DFT results

[hybrid DFT (HSE06)] stannite-type Cu2CdGeTe4, P = 2 GPa: volume per atom = 27.8 Å^3/atom